1. reaction Ru(EtCp)(dmpd)(g) + 2 (CH3)3CNH2(g) → Ru(s) + 10 C2H4(g) + 2 HCN(g), dmpd: 2,4-dimethylpentadienyl: ωB97M(2) with measured sublimation enthalpies (remark: the same calculation in ωB97M-V missed its lab check) reaction enthalpy at 298 K 10.20 eV
2. reaction Mo(CH2CHCH2)Cp(CO)2(g) + 1/8 (CH3)3CNH2(g) → Mo(s) + 11/4 CH3CCH(g) + 1/8 CH3CN(g) + 2 CO(g): ωB97M(2) with measured sublimation enthalpies (remark: the same calculation in ωB97M-V missed its lab check) reaction enthalpy at 298 K 5.11 eV